Calculated properties

crystal & space group & system & theory & remark & result \\
\hline
tetragonal CaMo$_{2}$O$_{8}$Y & #82 & temp. 600 K & r²SCAN+U & - & frequency below which phonons contribute 50% of κ$_{L}$ in 100 nm grains 63 1/cm; frequency below which phonons contribute 90% of κ$_{L}$ in 100 nm grains 281 1/cm \\
mullite-type Al$_{4}$Bi$_{2}$O$_{9}$ & - & antisite Bi on the Al sublattice, site 4e, (x, y, z) = (0, 0, 0.26), μ limit with the lowest defect E$_{form}$ & r²SCAN with HSE06 band edges & further charges may be stable & formation energy in the +2 charge state with the Fermi level at the valence band maximum -0.96 eV; formation energy in the +1 charge state with the Fermi level at the valence band maximum 1.09 eV \\
orthorhombic CaGe$_{2}$Ir & #71 & 193Ir nuclear gamma resonance (NGR) spectrum & r2SCAN & - & quadrupolar splitting for Ir -3.51 mm/s; principal component of the electric field gradient at the iridium site -22.0 ×10²¹ V/m²; electric field gradient asymmetry η at the iridium nucleus 0.45 \\
monoclinic SeTe$_{2}$Zn$_{3}$ & #9 & - & r²SCAN+rVV10 & - & root mean square displacement (RMSD) of Se along the crystallographic a axis at 298 K 0.100 Å; rms vibrational amplitude of Se in the b direction at 298 K 0.099 Å; Se c-axis RMS displacement at 298 K 0.099 Å \\
film of BiSe$_{2}$ (100) on InP (110) & - & - & r²SCAN+rVV10 with HSE06 band edges & - & valence-band edge of the film above that of the substrate 0.47 eV; conduction-band edge of the film above that of the substrate -0.21 eV \\
orthorhombic Fe$_{2}$Pt$_{3}$Ti & #47 & - & r²SCAN+SOC & - & μ$_{orb}$ of Fe (spins ∥ b) 0.065 μ_B; orbital moment per Ti atom (M ∥ a) -0.027 μ_B; orbital moment per Fe atom (M ∥ a) 0.064 μ_B \\
cubic C (100) deposited on CaSnF$_{6}$ (11-20) & - & - & r²SCAN+rVV10 & - & interfacial dipole -0.56 eV \\
monoclinic Au$_{2}$La$_{8}$Zn & #12 & 197Au nuclear gamma resonance (NGR) spectrum & r2SCAN & - & quadrupolar splitting for Au 2.28 mm/s; principal component of the electric field gradient at the gold site 20.9 ×10²¹ V/m²; electric field gradient asymmetry η at the gold nucleus 0.41 \\
tetragonal AuSb$_{4}$Y$_{2}$ & #115 & 197Au nuclear gamma resonance (NGR) spectrum & r²SCAN+rVV10 & - & quadrupolar splitting for Au 0.61 mm/s; principal component of the electric field gradient at the gold site 5.72 ×10²¹ V/m²; electric field gradient asymmetry η at the gold nucleus 0.00 \\
Ga2S3 & R-3m & - & HSE06+SOC & - & intrinsic a-axis conductivity per unit relaxation time (σ$_{a}$/τ) at T = 600 K 0.0012 ×10¹⁸ per Ω m s; intrinsic a-axis conductivity per unit relaxation time (σ$_{a}$/τ) at T = 900 K 0.057 ×10¹⁸ per Ω m s; c-axis electrical conductivity per relaxation time σ/τ of the undoped material at 600 K 0.0011 ×10¹⁸ per Ω m s; c-axis electrical conductivity per relaxation time σ/τ of the undoped material at 900 K 0.043 ×10¹⁸ per Ω m s \\
Cu2ZnSnTe3Se & Cm & - & r²SCAN+rVV10 & - & root mean square displacement (RMSD) of Se along the crystallographic a axis at 298 K 0.104 Å; rms vibrational amplitude of Se in the b direction at 298 K 0.110 Å; Se c-axis RMS displacement at 298 K 0.103 Å \\
Eu2Cu6P5 & I4/mmm & - & r²SCAN+U & - & T$_{CW}$ 34 K \\